Computed values

- post-reaction complex of the ligand exchange AlH(CH₃)₂ + TiCl₄ → AlH(CH₃)Cl + Ti(CH₃)Cl₃ in the gas phase, singlet spin state: PW6B95-D3(BJ)//ωB97X-D3(BJ) (remark: not checked against measurements) ΔH_298 with respect to the isolated reactants -96.6 kJ/mol
- intermediate of the gas-phase ligand exchange Ir(EtCp)(cod) + AlH3 → IrH(cod) + AlH2(EtCp), singlet, with both the old and the new bonds; cod: 1,5-cyclooctadiene: PBE0-D3(BJ)//ωB97X-D3(BJ) (remark: not checked against measurements) ΔH_298 with respect to the isolated reactants -80.7 kJ/mol
- post-reaction complex of the ligand exchange GaF₃ + BBr₃ → GaBrF₂ + BBr₂F in the gas phase, singlet spin state: PBE0-D3(BJ)//ωB97X-D3(BJ) (remark: not checked against measurements) ΔH_298 with respect to the isolated reactants -132.9 kJ/mol
- the reactant complex of the gas-phase protolysis SnCl2 + PH3 → Sn(PH2)Cl + HCl, singlet: PW6B95-D3(BJ)//ωB97X-D3(BJ) (remark: not checked against measurements) ΔH_298 with respect to the isolated reactants -41.4 kJ/mol
- reactant complex of the gas-phase ligand exchange Co(tmeda)Cl2 + SiH2I2 → Co(tmeda)ClI + SiH2ClI, quartet; tmeda: tetramethylethylenediamine: ωB97M-V//ωB97X-D3(BJ) (remark: not checked against measurements) ΔH_298 with respect to the isolated reactants -27.2 kJ/mol
- product complex of the gas-phase protolysis MoO2(acac)2 + HCl → MoO2(acac)Cl + Hacac, singlet; Hacac: acetylacetone (enol), acac: acetylacetonate: PBE0-D3(BJ)//ωB97X-D3(BJ) (remark: not checked against measurements) ΔH_298 with respect to the isolated reactants -52.2 kJ/mol
- post-reaction complex of the ligand exchange TaH₂(CH₃)Cl₂ + SiH₄ → TaH₃Cl₂ + SiH₃CH₃ in the gas phase, singlet spin state: PBE0-D3(BJ)//ωB97X-D3(BJ) (remark: not checked against measurements) ΔH_298 with respect to the isolated reactants -43.7 kJ/mol
- entrance-channel complex of the gas-phase W(CH₃)₆ + CH₃ → W(CH₂)(CH₃)₅ + CH₄ abstraction, doublet state: PBE0-D3(BJ)//ωB97X-D3(BJ) (remark: not checked against measurements) ΔH_298 with respect to the isolated reactants -1.5 kJ/mol
- product complex for the gas-phase protonolysis reaction GaF₃ + HBr → GaBrF₂ + HF, singlet spin state: ωB97M-V//ωB97X-D3(BJ) (remark: not checked against measurements) ΔH_298 with respect to the isolated reactants -94.8 kJ/mol
- reactant complex of the gas-phase insertion TaH3Cp2 + SiCl2 → TaH2(SiHCl2)Cp2, singlet spin state: ωB97M-V//ωB97X-D3(BJ) (remark: not checked against measurements) ΔH_298 with respect to the isolated reactants -77.9 kJ/mol
- pre-reaction complex of the gas-phase protolysis MoBr₄ + HCOOH → Mo(HCOO)Br₃ + HBr, in the S = 1 spin state: PW6B95-D3(BJ)//ωB97X-D3(BJ) (remark: not checked against measurements) ΔH_298 with respect to the isolated reactants -53.9 kJ/mol
- the reactant complex of the gas-phase ligand exchange Ru(EtCp)(dmpd) + AlCl3 → Ru(EtCp)Cl + Al(dmpd)Cl2, singlet; dmpd: 2,4-dimethylpentadienyl: PBE0-D3(BJ)//ωB97X-D3(BJ) (remark: not checked against measurements) ΔH_298 with respect to the isolated reactants -135.1 kJ/mol